crystal; symmetry; functional; ΔH_f [eV atom⁻¹]
RuAuCu4; Pmmm; r²SCAN; 0.15
Ta2AlC MAX phase; -; GGA-PBEsol; -0.58
LuCuAl4Ge2; R-3m; PET-OMat-S (machine-learned potential); -0.32
La2RhGa4Ge2; I4/mmm; GGA-PBEsol; -0.71